DFT results

r2SCAN gives trigonal SrTeWO$_6$ (space group No. 143) (lattice parameters set to BaTeWO$_6$ values) (remark: doubtful: two programs disagree under PBEsol) an average distance from each atom to its closest neighbor of 1.930 Å. PBEsol gives Cs2LiRhF6 (space group P-3m1) (+2% uniaxial strain along [11-20], other dimensions held) an average distance from each atom to its closest neighbor of 2.211 Å, a shortest bond length from Rh to its first coordination sphere of 1.981 Å and a maximum first-shell bond length around rhodium of 1.982 Å. PBEsol predicts that orthorhombic ZrCoNiCu (space group No. 47) (lattice parameters set to TiCoNiCu values) has an average distance from each atom to its closest neighbor of 2.460 Å and an average distance from the Zr site to its 12 nearest neighbors of 2.535 Å. r2SCAN gives B19 WIr (space group Pmma) (+3.38% shear strain between [001] and [100]) an average distance from each atom to its closest neighbor of 2.708 Å, a shortest bond length from W to its first coordination sphere of 2.708 Å and a maximum first-shell bond length around tungsten of 2.853 Å. r2SCAN predicts that tetragonal V$_5$RuGe$_2$ (space group No. 115) ([100] axis strained by -2.4%, remaining dimensions unchanged) has an average distance from each atom to its closest neighbor of 2.392 Å, a shortest bond length from Ge to its first coordination sphere of 2.572 Å and a maximum first-shell bond length around germanium of 2.690 Å. r2SCAN gives La2Ni4CoSi3 (space group P-4m2) (+5.4% shear strain between [100] and [001]) an average distance from each atom to its closest neighbor of 2.475 Å, a shortest bond length from Co to its first coordination sphere of 2.339 Å and a maximum first-shell bond length around cobalt of 2.402 Å. HSE06 predicts that Cd5Se4Te (space group R3m) (+1% biaxial strain in the (11-20) plane, other dimensions held) has an average distance from each atom to its closest neighbor of 2.694 Å, a shortest bond length from Se to its first coordination sphere of 2.672 Å and a maximum first-shell bond length around selenium of 2.702 Å. PBEsol predicts that triclinic Mn$_5$FePt$_2$Ni$_8$ (space group No. 2) ((001) biaxial strain, ε$_∥$ = -3%, ε$_⊥$ = 0) (remark: doubtful) has an average distance from each atom to its closest neighbor of 2.445 Å, a shortest bond length from Ni to its first coordination sphere of 2.432 Å and a maximum first-shell bond length around nickel of 2.674 Å. HSE06 gives monoclinic Li$_5$SbO$_5$ (space group No. 12) (lattice parameters set to Li$_5$BiO$_5$ values) an average distance from each atom to its closest neighbor of 1.996 Å and an average distance from the Sb site to its 6 nearest neighbors of 2.014 Å. r2SCAN predicts that Cs4AuI2Cl (space group P-1) (on the lattice of Rb4AuI2Cl) has an average distance from each atom to its closest neighbor of 3.488 Å and an average distance from the Cs site to its 6 nearest neighbors of 3.564 Å. r2SCAN predicts that orthorhombic PdSiTe (space group No. 29) ((100) biaxial strain, ε$_∥$ = +3%, ε$_⊥$ = 0) has an average distance from each atom to its closest neighbor of 2.517 Å, a shortest bond length from Te to its first coordination sphere of 2.635 Å and a maximum first-shell bond length around tellurium of 2.945 Å. r2SCAN predicts that monoclinic Ge$_5$Te$_7$ (space group No. 12) (lattice parameters set to Ge$_5$Se$_7$ values) has an average distance from each atom to its closest neighbor of 2.708 Å and an average Te-site bond length (first coordination sphere) of 2.752 Å. HSE06 gives a two-dimensional (2D) nanosheet of ordered GeS$_{1.5}$Se$_{0.5}$ (lattice parameters set to Sn$_2$S$_3$Se values) an average distance from each atom to its closest neighbor of 2.494 Å, a separation of the outermost nuclei along the surface normal of 2.969 Å and an average distance from the Ge site to its 6 nearest neighbors of 2.512 Å. HSE06+D3 gives monoclinic ordered Hf$_{0.5}$Ti$_{0.5}$S$_{1.5}$Se$_{0.5}$ (space group No. 8) (+3.6% [001]/[010] shear strain) an average distance from each atom to its closest neighbor of 2.456 Å, a shortest bond length from Ti to its first coordination sphere of 2.425 Å and a maximum first-shell bond length around titanium of 2.595 Å. r2SCAN predicts that orthorhombic In$_6$PAs$_5$ (space group No. 21) ((100) biaxial strain, ε$_∥$ = +3%, ε$_⊥$ = 0) has an average distance from each atom to its closest neighbor of 2.666 Å, a shortest bond length from In to its first coordination sphere of 2.630 Å and a maximum first-shell bond length around indium of 2.698 Å. r2SCAN+D3(BJ) predicts that CN6O (space group Pnma) (+2.25% biaxial strain in the (001) plane) has an average distance from each atom to its closest neighbor of 1.180 Å, a shortest bond length from C to its first coordination sphere of 1.217 Å, a maximum first-shell bond length around carbon of 1.217 Å and an out-of-plane strain normal to (001) of -1.101 %. PBEsol gives orthorhombic Mn$_4$PdPt (space group No. 38) (lattice parameters set to Mn$_4$PdNi values) an average distance from each atom to its closest neighbor of 2.377 Å and an average distance from the Pt site to its 12 nearest neighbors of 2.568 Å. HSE06 predicts that trigonal Mg$_2$PbCl$_6$ (space group No. 162) ((0001) biaxial strain, ε$_∥$ = +3%, ε$_⊥$ = 0) has an average distance from each atom to its closest neighbor of 2.597 Å, a shortest bond length from Mg to its first coordination sphere of 2.549 Å and a maximum first-shell bond length around magnesium of 2.549 Å. PBEsol predicts that tetragonal FePd$_2$Zn (space group No. 139) (uudd state) has an average distance from each atom to its closest neighbor of 2.635 Å. r2SCAN gives Cs2TiClBr5 (space group I4mm) (on the lattice of Cs2HfClBr5) an average distance from each atom to its closest neighbor of 2.782 Å and an average distance from the Ti site to its 6 nearest neighbors of 2.499 Å. r2SCAN gives orthorhombic SrPdS$_2$O (space group No. 63) (lattice parameters set to SrNiS$_2$O values) an average distance from each atom to its closest neighbor of 2.221 Å and an average distance from the Pd site to its 2 nearest neighbors of 1.992 Å. HSE06+D3 gives monoclinic In$_2$Ga$_4$TeS$_3$Se$_2$ (space group No. 8) (+3% [010]/[001] shear strain) an average distance from each atom to its closest neighbor of 2.444 Å, a shortest bond length from S to its first coordination sphere of 2.342 Å and a maximum first-shell bond length around sulfur of 2.543 Å. r2SCAN+D3(BJ) predicts that triclinic C$_{18}$H$_{10}$Cl$_2$O$_2$S$_2$ (space group No. 2) ([100] axis strained by -3.6%, remaining dimensions unchanged) has an average distance from each atom to its closest neighbor of 1.266 Å, a shortest bond length from H to its first coordination sphere of 1.080 Å and a maximum first-shell bond length around hydrogen of 1.091 Å. HSE06 predicts that Mg3Nb6O11 (space group P-3m1) (+1.5% biaxial strain in the (10-10) plane, other dimensions held) has an average distance from each atom to its closest neighbor of 2.059 Å, a shortest bond length from Mg to its first coordination sphere of 2.010 Å and a maximum first-shell bond length around magnesium of 2.110 Å.